DFT (r2SCAN) gives As on Ta's site in Aurivillius-phase SrBi2Ta2O9 (space group Cmc21) a number of unpaired electrons in the +1 charge state of 1, a number of unpaired electrons in the 0 charge state of 0.0 and a number of unpaired electrons in the -2 charge state of 0.0.
DFT (r2SCAN) gives the Si_As defect in InAl₃As₄ (space group No. 215) (alloy with an ordered atomic arrangement) a number of unpaired electrons in the 0 charge state of 1 and a number of unpaired electrons in the -1 charge state of 0.0.
DFT (r2SCAN) predicts that the Co_Ta defect in LiNbO3-type LiTaO₃ has a number of unpaired electrons in the +4 charge state of 2, a number of unpaired electrons in the +1 charge state of 3, a number of unpaired electrons in the 0 charge state of 2, a number of unpaired electrons in the -1 charge state of 1, a number of unpaired electrons in the -3 charge state of 3 and a local magnetic moment on the Co atom in charge state +4, within its PAW sphere of 1.30 Bohr magnetons.
DFT (r2SCAN) gives the Sr_Y defect in trigonal YOF (remark: the spin is unsure) a number of unpaired electrons in the +1 charge state of 0.0, a number of unpaired electrons in the 0 charge state of 1 and a number of unpaired electrons in the -1 charge state of 0.0.
DFT (r2SCAN) predicts that Ga on Zn's site in MgZn7Se8 (space group F-43m) (an ordered alloy, on the 24g site with 4 Se neighbours at a mean 2.46 Å) has a number of unpaired electrons in the +1 charge state of 0.0 and a number of unpaired electrons in the 0 charge state of 1.
r2SCAN+rVV10 predicts that the Ca_Mo defect in 2H-MoTe₂ (space group No. 194) (remark: the spin is unsure) has a number of unpaired electrons in the -2 charge state of 2 and a local magnetic moment on the Ca atom in charge state -2, within its PAW sphere of 0.02 Bohr magnetons.
DFT (r2SCAN) gives the Ce_Al defect in GaAl₇N₈ (space group No. 8) (alloy with ordered site occupancy, 4b crystallographic site with 4 adjacent nitrogen atoms, 1.89 Å away on average) (remark: the spin is unsure) a number of unpaired electrons in the +1 charge state of 0.0, a number of unpaired electrons in the 0 charge state of 1, a number of unpaired electrons in the -1 charge state of 2, a local magnetic moment on the Ce atom in charge state 0, within its PAW sphere of 0.85 Bohr magnetons and a local magnetic moment on the Ce atom in charge state -1, within its PAW sphere of 1.22 Bohr magnetons.
DFT (r2SCAN) gives As on O's site in alpha-Ga2O3 (space group R-3c) a number of unpaired electrons in the +7 charge state of 0.0.